Calculated properties

formula & space group & system & method & remark & principal ⁶⁹Ga hyperfine value (smallest in size) [MHz] & principal ⁶⁹Ga hyperfine value (middle in size) [MHz] & principal ⁶⁹Ga hyperfine value (largest in size) [MHz] \\
\hline
gallium nitride GaN & - & iron–vacancy complex (FeGa–VN), charge +3, spin 5/2, about C3v symmetry, nucleus: Ga with 4 N at 1.93 to 1.97 Å, 3.29 Å from the atom with the most spin, mean of 6 alike & DFT-HSE06 & the isotropic part lacks core polarization & 7.73 & 8.25 & 12.0 \\
monoclinic Ga2O3 & - & phosphorus-for-oxygen substitution (PO), charge +2, spin 1/2, on the O site with 3 Ga at a mean 1.91 Å, about C1 symmetry, nucleus: Ga with 3 O at 1.80 to 1.85 Å and 1 P at 2.24 Å, 2.24 Å from the atom with the most spin & DFT-HSE06 & this charge is never the stable one; the isotropic part lacks core polarization & -33.3 & -41.1 & -43.5 \\
InGaZnO4 & P2/m & Sn on Ga's site next to interstitial O, Ga and Zn ordered in rows, charge 0, spin 1/2, about C1 symmetry, nucleus: Ga with 5 O at 1.84 to 2.06 Å, 1.84 Å from the atom with the most spin & DFT-HSE06 & this charge is never the stable one; the isotropic part lacks core polarization & -56.7 & -71.0 & -71.6 \\
gallium arsenide GaAs & - & gallium monovacancy (VGa), charge -2, spin 1/2, about C3v symmetry, nucleus: Ga with 4 As at 2.45 to 2.46 Å, 4.73 Å from the atom with the most spin, mean of 3 alike & DFT-HSE06 & sensitive to the k-mesh; the isotropic part lacks core polarization & -11.2 & -11.5 & -12.0 \\
zinc oxide ZnO & - & gallium–vacancy complex (GaZn–VZn), charge 0, spin 1/2, about C1 symmetry, nucleus: Ga with 4 O at 1.80 to 1.90 Å, part of the defect, 4.77 Å from the atom with the most spin & DFT-HSE06 & the isotropic part lacks core polarization & -0.46 & -0.88 & -0.94 \\
gallium phosphide GaP & - & gallium monovacancy (VGa), charge 0, spin 3/2, about Td symmetry, nucleus: Ga with 4 P at 2.36 Å, 5.95 Å from the atom with the most spin, mean of 12 alike & DFT-HSE06 & the isotropic part lacks core polarization & -0.69 & -0.86 & -0.89 \\